{"compound": "ZnNb₂Ta₃", "space_group": "P4/mmm", "method": "DFT (PBEsol)", "lowest optical phonon at the zone centre (negative if imaginary) [cm⁻¹]": 79.59, "resistivity from phonons at 300 K (in the basal plane) [μΩ cm]": 19.29, "resistivity from phonons at 300 K (along c) [μΩ cm]": 51.80, "electron-phonon coupling constant λ": 0.685, "electrons' mean free path at 300 K [nm]": 3.687}
{"compound": "In₃P₂As", "space_group": "C222", "method": "DFT (r2SCAN)", "lowest optical phonon at the zone centre (negative if imaginary) [cm⁻¹]": 58.59, "mean lattice thermal conductivity at 300 K [W/(m K)]": 38.37, "mean lattice thermal conductivity at 300 K with a single isotope of each element [W/(m K)]": 38.51}